Computed values

SnZrPb2O6 (P4/mmm, #123) by DFT (PBEsol) -> energy of formation -2.00 eV per atom